Calculated properties

scalar-relativistic Hartree-Fock predicts that an isolated pair of neutral Pd and Os atoms (lowest electronic state found, classical scattering by the repulsive part of the potential, by centre-of-mass energy) (remark: not checked against measurements) has a momentum-transfer cross section (at 100 eV) of 5.04 Å², a momentum-transfer cross section (at 300 eV) of 3.35 Å², a momentum-transfer cross section (at 1000 eV) of 2.01 Å² and a momentum-transfer cross section (at 3000 eV) of 1.14 Å².

scalar-relativistic Hartree-Fock gives an isolated pair of neutral Ne and S atoms (lowest electronic state found, classical scattering by the repulsive part of the potential, by centre-of-mass energy) (remark: not checked against measurements) a momentum-transfer cross section (at 100 eV) of 2.23 Å², a momentum-transfer cross section (at 300 eV) of 1.30 Å², a momentum-transfer cross section (at 1000 eV) of 0.576 Å² and a momentum-transfer cross section (at 3000 eV) of 0.228 Å².

scalar-relativistic LDA predicts that the iron–iodine neutral-atom pair in isolation (lowest-energy electronic solution found, classical scattering integral over the repulsive part of the pair potential, energy as E$_{CM}$) (remark: not checked against measurements) has a momentum-transfer cross section (at 100 eV) of 4.39 Å², a momentum-transfer cross section (at 300 eV) of 2.79 Å², a momentum-transfer cross section (at 1000 eV) of 1.50 Å² and a momentum-transfer cross section (at 3000 eV) of 0.793 Å².

scalar-relativistic ωB97M-V predicts that the zinc–arsenic neutral-atom pair in isolation (lowest-energy electronic solution found, classical scattering integral over the repulsive part of the pair potential, energy as E$_{CM}$) (remark: not checked against measurements) has a momentum-transfer cross section (at 100 eV) of 3.67 Å², a momentum-transfer cross section (at 300 eV) of 2.34 Å², a momentum-transfer cross section (at 1000 eV) of 1.30 Å² and a momentum-transfer cross section (at 3000 eV) of 0.662 Å².

scalar-relativistic CCSD(T) predicts that the beryllium–rhenium neutral-atom pair in isolation (lowest-energy electronic solution found, classical scattering integral over the repulsive part of the pair potential, energy as E$_{CM}$) (remark: not checked against measurements) has a momentum-transfer cross section (at 100 eV) of 2.37 Å², a momentum-transfer cross section (at 300 eV) of 1.33 Å², a momentum-transfer cross section (at 1000 eV) of 0.625 Å² and a momentum-transfer cross section (at 3000 eV) of 0.276 Å².

scalar-relativistic ωB97M-V gives the iodine–cesium neutral-atom pair in isolation (lowest-energy electronic solution found, classical scattering integral over the repulsive part of the pair potential, energy as E$_{CM}$) (remark: not checked against measurements) a momentum-transfer cross section (at 100 eV) of 6.82 Å², a momentum-transfer cross section (at 300 eV) of 4.10 Å², a momentum-transfer cross section (at 1000 eV) of 2.21 Å² and a momentum-transfer cross section (at 3000 eV) of 1.16 Å².

scalar-relativistic r2SCAN predicts that an isolated pair of neutral Na and I atoms (lowest electronic state found, classical scattering by the repulsive part of the potential, by centre-of-mass energy) (remark: not checked against measurements) has a momentum-transfer cross section (at 100 eV) of 3.72 Å², a momentum-transfer cross section (at 300 eV) of 2.23 Å², a momentum-transfer cross section (at 1000 eV) of 1.11 Å² and a momentum-transfer cross section (at 3000 eV) of 0.521 Å².

scalar-relativistic CCSD(T) predicts that the aluminum–barium neutral-atom pair in isolation (lowest-energy electronic solution found, classical scattering integral over the repulsive part of the pair potential, energy as E$_{CM}$) (remark: not checked against measurements) has a momentum-transfer cross section (at 100 eV) of 4.63 Å², a momentum-transfer cross section (at 300 eV) of 2.54 Å² and a momentum-transfer cross section (at 1000 eV) of 1.25 Å².

scalar-relativistic CCSD(T) predicts that the gallium–mercury neutral-atom pair in isolation (lowest-energy electronic solution found, classical scattering integral over the repulsive part of the pair potential, energy as E$_{CM}$) (remark: not checked against measurements) has a momentum-transfer cross section (at 100 eV) of 4.82 Å² and a momentum-transfer cross section (at 300 eV) of 3.13 Å².

scalar-relativistic ωB97M-V predicts that the rhodium–mercury neutral-atom pair in isolation (lowest-energy electronic solution found, classical scattering integral over the repulsive part of the pair potential, energy as E$_{CM}$) (remark: not checked against measurements) has a momentum-transfer cross section (at 100 eV) of 5.55 Å², a momentum-transfer cross section (at 300 eV) of 3.60 Å², a momentum-transfer cross section (at 1000 eV) of 2.09 Å² and a momentum-transfer cross section (at 3000 eV) of 1.18 Å².

scalar-relativistic PBE0 predicts that an isolated pair of neutral Br and Xe atoms (lowest electronic state found, classical scattering by the repulsive part of the potential, by centre-of-mass energy) (remark: not checked against measurements) has a momentum-transfer cross section (at 100 eV) of 5.59 Å², a momentum-transfer cross section (at 300 eV) of 3.39 Å², a momentum-transfer cross section (at 1000 eV) of 1.83 Å² and a momentum-transfer cross section (at 3000 eV) of 0.952 Å².

scalar-relativistic r2SCAN gives an isolated pair of neutral B and Ta atoms (lowest electronic state found, classical scattering by the repulsive part of the potential, by centre-of-mass energy) (remark: not checked against measurements) a momentum-transfer cross section (at 100 eV) of 2.48 Å², a momentum-transfer cross section (at 300 eV) of 1.46 Å², a momentum-transfer cross section (at 1000 eV) of 0.703 Å² and a momentum-transfer cross section (at 3000 eV) of 0.321 Å².